Calculated properties

[a mean-field microkinetic model on r2SCAN+rVV10//rev-vdW-DF2 (worse than guessing on published processes)] thermal ALD of TiSi2 on Si/Ti-terminated C54-TiSi2(131) (axes a < b < c) from Ti(N(CH3)2)2Cl2, then Si3H8, doses: 10 Pa for 2 s then 100 Pa for 10 s, with 5 s purges (remark: this model missed its lab check; growth from the precursor alone may be false; the model has no sink for the precursor's carbon, so any that stays limits growth; saturation is unsure, as dense layers rebuild the surface; no growth of TiSi2, with solid C favoured; that may be false, as this functional puts deposition too far uphill; not yet steady): net Si deposition per ALD cycle at 400 °C = 0.061 atoms/nm², net Ti deposition per ALD cycle at 400 °C = 0.030 atoms/nm²
[a mean-field microkinetic model on optB88-vdW//rev-vdW-DF2 (worse than guessing on published processes)] thermal atomic layer deposition of Ti₅Si₃ from TiI₄ followed by SiH₃N(CH₃)₂ on the mixed Si/Ti-terminated Ti₅Si₃(0001) surface, doses: 10 Pa for 2 s then 100 Pa for 10 s, with 5 s purges (remark: this model missed its lab check; no growth of Ti5Si3, with solid SiC favoured; that may be false, as this functional puts deposition too far uphill): net Si deposition per ALD cycle at 300 °C = 0.00 atoms/nm², net Ti deposition per ALD cycle at 300 °C = 0.00 atoms/nm², net Si deposition per ALD cycle at 400 °C = 0.00 atoms/nm², net Ti deposition per ALD cycle at 400 °C = 0.00 atoms/nm²
[a mean-field microkinetic model on rev-vdW-DF2 (worse than guessing on published processes)] thermal ALD of ZrSi2 on Si-terminated ZrSi2(021) (axes c < a < b) from ZrCpCl3, then SiH3N(CH3)2, doses: 10 Pa for 2 s then 100 Pa for 10 s, with 5 s purges (remark: this model missed its lab check; the model has no sink for the precursor's carbon, so any that stays limits growth; saturation is unsure, as dense layers rebuild the surface; no growth of ZrSi2, with solid C favoured; that may be false, as this functional puts deposition too far uphill): net Si deposition per ALD cycle at 400 °C = 0.00 atoms/nm², net Zr deposition per ALD cycle at 400 °C = 0.00 atoms/nm²